First-principles data

compound, symmetry, case, method, remark, mean electron mass [m_e]
Hf2S3Se, "Pm, no. 6", "atomically thin sheet, 2 ML", r2SCAN+D3(BJ), doubtful, 0.45